First-principles data

Br₃CaSbSr₂ (space group P4/mmm); PBEsol+D3; bulk elastic modulus: 32 GPa
MnO₆SeSr₂ (space group I4/m); r2SCAN meta-GGA (remark: not the ground state); max. atomic spin moment ms: 2.757 μB
NbNi (space group Cmcm); HISS+SOC; calculated bandgap: 0.00 eV
CdSn₃Sr₂ (space group Cm); HSE06 hybrid DFT; V/N: 30.4 A^3/atom
Nb₃Ti (space group P4/nmm); vdW-DF3-opt2; average DOS within approximately ±0.2 eV of the Fermi level: 1.728 states/eV per atom
BaNiS₃ (space group P6₃/mmc); r2SCAN meta-GGA; heat of formation: -1.14 eV atom⁻¹
AlCl₆Rh (space group C2); r2SCAN+D3(BJ) (remark: doubtful); directional harmonic mean hole mass ⟨1/mh*⟩⁻¹: 2.443 m_e
AuBi₃Cu₂Mg₆ (space group Immm); DFT (PBEsol) (remark: doubtful); average DOS within approximately ±0.4 eV of the Fermi level: 0.365 states/eV per atom
Cu₃NbSeTe₃ (space group R3m); PET-OMAD-S (machine-learned potential); heat of formation: -0.29 eV atom⁻¹
Pb₂Si₃Sn₃ (space group Amm2), at a pressure of 2 GPa; DFT-LDA; lowest zone-centre optic mode frequency (negative when imaginary): 22.82 cm^-1
TiCu3In2 (space group P4/mmm); MACE-MPA-0 (machine-learned potential); elastic modulus C44: 30.86 GPa; Poisson's ratio νH in the Hill approximation: 0.385; polycrystalline longitudinal sound velocity: 3.716 km s⁻¹; transverse elastic wave velocity in the polycrystal: 1.607 km s⁻¹; Debye temperature ΘD from the average sound velocity: 213.2 K
Ga4AlN5 (space group I-4); HISS; calculated bandgap: 4.54 eV; vs measured: Al0.2Ga0.8N (alloy, P63mc): optical gap 3.88 eV (film, n-type, on sapphire, from transmission cut-off near 320 nm, nominal composition, optical transmission)